Computed values

Within r2SCANh, BaGa2Ge2O8 in P21/c is found to have an a of 8.784 Å, a unit-cell parameter b of 9.927 Å, a lattice parameter c of 9.354 Å and a lattice parameter β of 90.34 °.